PW6B95-D3(BJ)//ωB97X-D3(BJ) gives the protonolysis reaction Ga(CH3)2Cl(g) + HCl(g) → Ga(CH3)Cl2(g) + CH4(g) (remark: the same calculation in ωB97M-V missed its lab check on activation energies) an enthalpy of activation at 298 K (singlet pathway, from separated reactants) of 37.0 kJ/mol.
LDA on r²SCAN+rVV10 geometries gives a vacuum-separated Hf0.5Zr0.5O2 (111) slab containing 6 cation planes and constructed from the non-centrosymmetric orthorhombic structure (space group Pca2_1) (P along c, Hf and Zr in alternate planes, 1×2 periodicity, 2 OH⁻ on the positive polar surface and 2 H⁺ on the negative polar surface, doping 2 La_Hf and 1 V_O per 91 Å², dopant sites in the top cation layer of the positive polar surface) (remark: not checked against measurements; includes a lasting rearrangement of the host) a solution energy E_sol of La from hexagonal La2O3, with release of monoclinic HfO2 of -1.701 eV per La.